formula & system & method & remark & full width at half maximum of the emission band at 0 K for hole capture at charge +1 [eV] \\
\hline
baddeleyite-type hafnium oxide & (H$_{\mathrm{i}}$ + H$_{\mathrm{i}}$) complex, net spin 0 μB at charge +2 and 1 μB at charge +1 & DD-r2SCAN & one charge is never the lowest (negative U); the pair isn't bound at some charges; the host also self-traps holes; such values missed their lab check & 0.55 \\